Calculated properties

- O-covered Mo(110) (0.50 ML, threefold sites, 2×1), F atom (in C5HF6O2; bonded to C; one of 6 alike) of reacted hexafluoroacetylacetone (enol) (split into C5HF6O2 (on Mo) and H (on O)), areal coverage of 0.89 per square nanometer: r2SCAN+rVV10 (remark: other products may be lower) d(F–C) 1.35 Å, height relative to the topmost heavy atom of the surface before adsorption 1.9 Å